Calculated properties

According to PET-MAD-S 1.6+D3(BJ) (machine-learned potential), PoTe3Se8 [C2] has a shear modulus (VRH average) of 8.73 GPa, a Young's modulus (Voigt–Reuss–Hill average) of 22.58 GPa, a maximum zone-centre phonon frequency ω_max of the modelled cell of 210.7 cm⁻¹, a ΔH_mix relative to TeSe2 (C2) and PoSe2 (C2) of 3.223 meV atom⁻¹ and a νH of 0.293.